Crystal, Space group, Functional, Cs2YbCl4–Cs2YbBr4 mixing energy (I4/mmm endmembers as reference) [meV/atom]
orthorhombic Cs2YbBr3Cl, Immm, LAK, -14.6